First-principles data

We ran PBEsol on CdHfO3 in R-3 (at 6 GPa) and found that its calculated smallest direct gap is 3.352 eV.
We ran HISS on KNbO3 in Pm-3m (+1% uniaxial strain along [001], other dimensions held) and found that its calculated smallest direct gap is 4.265 eV and its median energy of the optical transitions is 7.454 eV.